Computed values

Task: estimate the DFT-PBEsol result for Sb substituting for Bi in Pd6ZnBi (P4/mmm) (1 in 4).
Answer: density of electronic states g(E) within roughly 0.4 eV on either side of the Fermi level 0.665 states/eV per atom

Q: What does optPBE-vdW give for Zr substituting for Ti in TiCo2Al (P4/mmm) (1 in 8)?
A: The density of electronic states g(E) within roughly 0.4 eV on either side of the Fermi level is 0.686 states/eV per atom, the spin polarisation near the Fermi level is 20.15 %, the total spin magnetic moment of the cell is 6.344 μ_B and the largest atomic spin magnetic moment is 0.475 μ_B.

Q: What does DFT-PBEsol give for Ba2MgBiO6 (Fm-3m)?
A: The density of electronic states g(E) within roughly 0.4 eV on either side of the Fermi level is 0.712 states/eV per atom.

Task: estimate the TM result for AuNi₅Se₈ (F4̄3m).
Answer: density of electronic states g(E) within roughly 0.4 eV on either side of the Fermi level 0.631 states/eV per atom

Q: What does r2SCAN+SOC give for a neutral missing Cu atom in BaCu₂Al₃ (Cmcm) (calculated in a cell of 24 atoms)?
A: The density of electronic states g(E) within roughly 0.4 eV on either side of the Fermi level is 0.309 states/eV per atom.

Task: estimate the optB88-vdW result for a neutral Ru antisite on the Ir site in Ru₃Ir₂Cu₂Al₃ (P1̄) (calculated in a cell of 30 atoms).
Answer: density of electronic states g(E) within roughly 0.4 eV on either side of the Fermi level 0.922 states/eV per atom

Task: estimate the DFT-PBEsol result for Sn on the vanadium site in TiVMo₆ (P4/mmm) (1/4 substitution).
Answer: density of electronic states g(E) within roughly 0.4 eV on either side of the Fermi level 0.719 states/eV per atom

Q: What does DFT-r2SCAN give for Br on the Se site in a sheet of Zr₂VSe₆ (1/24 substitution)?
A: The density of electronic states g(E) within roughly 0.4 eV on either side of the Fermi level is 0.325 states/eV per atom, the spin polarisation near the Fermi level is 79.11 % and the largest atomic spin magnetic moment is 1.524 μ_B.

Q: What does r2SCAN+D3(BJ)-ATM give for Zn on the Cu site in AgCuO₂ (P6₃/mmc) (1/8 substitution)?
A: The density of electronic states g(E) within roughly 0.4 eV on either side of the Fermi level is 0.281 states/eV per atom, the spin polarisation near the Fermi level is 28.68 %, the total spin magnetic moment of the cell is 13.86 μ_B and the largest atomic spin magnetic moment is 0.978 μ_B.

Task: estimate the MS1 result for Ir on the Ag site in φ-AgIn₂ (1/8 substitution).
Answer: density of electronic states g(E) within roughly 0.4 eV on either side of the Fermi level 0.379 states/eV per atom

Q: What does vdW-DF3-opt2 give for As substituting for N in Hf4TiCN4 (I4/m) (1 in 16)?
A: The density of electronic states g(E) within roughly 0.4 eV on either side of the Fermi level is 0.327 states/eV per atom.

Q: What does DFT (LDA) give for C on the N site in In₃NAsSb (Imm2) (1/5 substitution)?
A: The density of electronic states g(E) within roughly 0.4 eV on either side of the Fermi level is 0.247 states/eV per atom.

Q: What does DFT-PBEsol give for a neutral missing C atom in Hf₄Cr₂CN₅ (P3̄m1) (calculated in a cell of 48 atoms)?
A: The density of electronic states g(E) within roughly 0.4 eV on either side of the Fermi level is 0.345 states/eV per atom, the spin polarisation near the Fermi level is 7.12 %, the total spin magnetic moment of the cell is 18.73 μ_B and the largest atomic spin magnetic moment is 2.123 μ_B.

Task: estimate the TASK result for CaNi₃Sb₂ (C2/m).
Answer: density of electronic states g(E) within roughly 0.4 eV on either side of the Fermi level 0.665 states/eV per atom

Q: What does DFT-r2SCAN give for W on the Mo site (site 1 of 4) in NbMo₇ (P4/mmm) (1/28 substitution)?
A: The density of electronic states g(E) within roughly 0.4 eV on either side of the Fermi level is 0.498 states/eV per atom.

Task: estimate the DFT-r2SCAN result for Co substituting for Rh in LaMnRhGe2 (I-4m2) (1 in 6) (remark: doubtful).
Answer: density of electronic states g(E) within roughly 0.4 eV on either side of the Fermi level 0.490 states/eV per atom, spin polarisation near the Fermi level 5.63 %, total spin magnetic moment of the cell 0.912 μ_B and largest atomic spin magnetic moment 3.740 μ_B